gaseous SnCp(OH)⁻ (doublet, rearranged, anion of: (cyclopentadienyl)(hydroxo)tin) was studied in ωB97X-D3(BJ), where its zero-point energy correction equals 2.565 eV.
Within ωB97X-D3(BJ), gaseous NiO⁺ (quartet, cation of: nickel monoxide) is found to have a zero-point energy correction of 0.041 eV and a vibrational wavenumber in the harmonic approximation of 660 cm-1.
Within ωB97X-D3(BJ), gaseous Ir(Me-amd)(C2H4)2 (name: (N,N'-dimethylacetamidinato)bis(ethylene)iridium) is found to have a zero-point energy correction of 6.594 eV.
Within ωB97X-D3(BJ), gaseous Si(OMe)3(OCH2CF3)⁺ (doublet, cation of: trimethoxy(2,2,2-trifluoroethoxy)silane) is found to have a zero-point energy correction of 4.787 eV.
gaseous Co(C2Me2)(CO)(NO) (name: (2-butyne)(carbonyl)(nitrosyl)cobalt) was studied in ωB97X-D3(BJ), where its zero-point energy correction equals 2.792 eV.
gaseous CoO⁺ (quintet, cation of: cobalt monoxide) was studied in ωB97X-D3(BJ), where its zero-point energy correction equals 0.047 eV and its vibrational wavenumber in the harmonic approximation equals 762 cm-1.
Within ωB97X-D3(BJ), gaseous PCl2(NEtMe) (name: dichloro(ethylmethylamino)phosphine) is found to have a zero-point energy correction of 3.159 eV.
Within ωB97X-D3(BJ), gaseous SeCl3⁻ (singlet, anion of: selenium trichloride) is found to have a zero-point energy correction of 0.080 eV.
Within ωB97X-D3(BJ), gaseous WCl2Br3⁺ (singlet, cation of: tribromodichlorotungsten) is found to have a zero-point energy correction of 0.160 eV, a lowest harmonic frequency of 41 cm-1 and a highest vibrational frequency in the harmonic approximation of 429 cm-1.
Within ωB97X-D3(BJ), gaseous Si(NHtBu)⁺ (singlet, cation of: (tert-butylamido)silicon) is found to have a zero-point energy correction of 3.781 eV.
Within ωB97X-D3(BJ), gaseous SnMe3(iPr)⁺ (doublet, cation of: isopropyltrimethyltin) is found to have a zero-point energy correction of 5.461 eV.
gaseous CdBr2⁺ (doublet, cation of: cadmium dibromide) was studied in ωB97X-D3(BJ), where its zero-point energy correction equals 0.035 eV.
gaseous WCp(CO)2⁻ (triplet, anion of: dicarbonyl(cyclopentadienyl)tungsten) was studied in ωB97X-D3(BJ) (remark: a ground state's spin is unsure), where its zero-point energy correction equals 2.740 eV.
gaseous Y(NH2)2⁻ (singlet, anion of: diamidoyttrium) was studied in ωB97X-D3(BJ), where its zero-point energy correction equals 1.255 eV, its lowest harmonic frequency equals 85 cm-1 and its highest vibrational frequency in the harmonic approximation equals 3608 cm-1.
Within ωB97X-D3(BJ), gaseous BaO⁻ (doublet, anion of: barium monoxide) is found to have a zero-point energy correction of 0.040 eV and a vibrational wavenumber in the harmonic approximation of 642 cm-1.
gaseous RuCl3 (name: ruthenium trichloride) was studied in ωB97X-D3(BJ), where its zero-point energy correction equals 0.096 eV.
Within ωB97X-D3(BJ), gaseous GaEt3 (name: triethylgallium (TEGa)) is found to have a zero-point energy correction of 5.295 eV.
Within ωB97X-D3(BJ), gaseous CuI2 (name: copper diiodide) is found to have a zero-point energy correction of 0.034 eV.
Within ωB97X-D3(BJ), gaseous TaO(NH2)3⁺ (doublet, cation of: triamidooxotantalum) is found to have a zero-point energy correction of 2.147 eV.
gaseous MoO(Me-amd)2⁺ (doublet, cation of: bis(N,N'-dimethylacetamidinato)oxomolybdenum) was studied in ωB97X-D3(BJ), where its zero-point energy correction equals 7.345 eV.
Within ωB97X-D3(BJ), gaseous MnBr(CO)⁺ (sextet, cation of: bromo(carbonyl)manganese) is found to have a zero-point energy correction of 0.221 eV, a lowest harmonic frequency of 35 cm-1 and a highest vibrational frequency in the harmonic approximation of 2366 cm-1.
gaseous Si(NCO)2 (name: bis(isocyanato)silicon) was studied in ωB97X-D3(BJ), where its zero-point energy correction equals 0.757 eV, its lowest harmonic frequency equals 52 cm-1 and its highest vibrational frequency in the harmonic approximation equals 2377 cm-1.
Within ωB97X-D3(BJ), gaseous SiEt(NMe2)2⁺ (singlet, cation of: bis(dimethylamido)(ethyl)silicon) is found to have a zero-point energy correction of 6.419 eV.
gaseous Zn(NCO)2⁻ (doublet, anion of: bis(isocyanato)zinc) was studied in ωB97X-D3(BJ), where its zero-point energy correction equals 0.684 eV, its lowest harmonic frequency equals 25 cm-1 and its highest vibrational frequency in the harmonic approximation equals 2316 cm-1.